Calculated properties

LDA gives Ta4WTiC6 [No. 12] (+2.4% (100) biaxial strain) a DOS near E_F (about ±0.4 eV) of 0.348 states/eV per atom.

MACE-MPA-0 (machine-learned potential) gives Sr2AgGaO4 [No. 123] an enthalpy of formation of -2.11 eV atom⁻¹.

PBEsol gives Cd2SSe [P3m1] an enthalpy of formation of -0.58 eV atom⁻¹.

HSE06 predicts that ordered Na0.5Li2.5Bi [No. 156] has a calculated energy gap of 1.00 eV.

PBEsol predicts that vanadium(III) oxyfluoride [No. 14] has a total magnetic moment per atom of 0.67 μB per atom.

PET-OMat-S (machine-learned potential) gives Ba2La2CuO6 [No. 139] (remark: without LO-TO splitting) a highest-frequency Γ mode without LO–TO splitting of 624 cm-1.

SevenNet-0 (machine-learned potential) predicts that beta-germanium nitride (+1% (0001) biaxial strain, out-of-plane dimension fixed) has a strain energy of 2.932 meV per atom and a direction-averaged in-plane stress σ_ip (positive for tension) of 3.621 GPa.

LDA gives ordered Sn0.75Ge0.25O2 [No. 12] a harmonic mean of the directional hole effective masses of 1.572 m₀.

PBEsol gives TaC [P63/mmc] a D_calc of 12.41 g/cm³, a mean nearest-neighbour (NN) spacing of 2.133 angstrom, an a-axis lattice constant of 3.694 angstrom, a lattice parameter c of 4.369 angstrom and a ⟨d⟩ from the C site to its 4 NNs of 2.146 angstrom. When TaC (rock salt, Fm-3m) is measured, the density is 14800 kg/m³.

MACE-MPA-0 (machine-learned potential) predicts that InScO3 [No. 160] has a volume of 14.3 A^3/atom.

WC predicts that Fe2PtNi [No. 10] (uniaxial [010] strain of +3%) has a total magnetic moment per atom of 1.66 μB per atom.

optB88-vdW gives SbFeO2S [No. 25] (remark: doubtful: it includes the strain energy of another functional's geometry) an enthalpy of formation of -0.78 eV atom⁻¹.

SevenNet-l3i5 (machine-learned potential) gives BaPbZrSnO6 [No. 25] (remark: without LO-TO splitting) a highest-frequency Γ mode without LO–TO splitting of 725 cm-1.

PBE predicts that yttrium oxyorthogermanate [No. 15] (-1.6% (001) biaxial strain) has a largest Ge–ligand distance in the first coordination shell of 1.772 angstrom and a strain perpendicular to the (001) plane of 2.441 %.

PBEsol gives ordered Nb0.25Ta0.75Si [No. 25] a DOS near E_F (about ±0.2 eV) of 0.359 states/eV per atom.

PBE predicts that TiCoNiGa [P4mm] (on the lattice of TiCoNiAl) has a DOS near E_F (about ±0.2 eV) of 0.756 states/eV per atom, an avg. Fermi velocity v_F of 2.607 10⁵ m/s, a spin polarization near E_F of 6.84 %, a largest atomic spin magnetic moment of 0.776 μ_B, a free-carrier plasma energy averaged over all directions of 3.747 eV and an in-plane Drude plasma frequency of 4.002 eV.